clean RuAl(110) surface, surface Ru atom (bonded to H, 6 Al and 4 Ru, and to C of the adsorbate; level with the adsorbate-free surface's top heavy atom; one of 4 alike) beside intact adsorbed Ta(NMe2)5, surface concentration Γ = 1.00 nm⁻²
functional: PBEsol ΔSCF on r²SCAN+rVV10 geometries
remark: its lab check passed, but had no case like this; at best metastable, as a reacted form is lower
Ru 3d5/2 CLS relative to the substrate component: -0.03 eV

Ru(0001) with a quarter monolayer of atomic oxygen adsorbed at hcp hollows in a (2×2) arrangement, Ru atom (in C5H5Ru; bonded to 5 C, and to O and Ru of the surface) of the adsorbed product of the step RuCp2 → Ru(C5H5)* + C5H5*, surface concentration Γ = 0.99 nm⁻²
functional: r²SCAN ΔSCF on r²SCAN+rVV10 geometries
remark: not checked against measurements; the product may have lower forms; less sure for a transition metal in a compound
core-level Ru 3d5/2 binding-energy shift (relative to Ru bonded to 10 C in gaseous RuCp2, after adding the adsorbate-free surface's work function): -0.83 eV
initial-state part of the Ru 3d5/2 shift (relative to Ru bonded to 10 C in gaseous RuCp2, after adding the adsorbate-free surface's work function): 2.06 eV
final-state (screening) part of the Ru 3d5/2 shift (relative to Ru bonded to 10 C in gaseous RuCp2, after adding the adsorbate-free surface's work function): -2.89 eV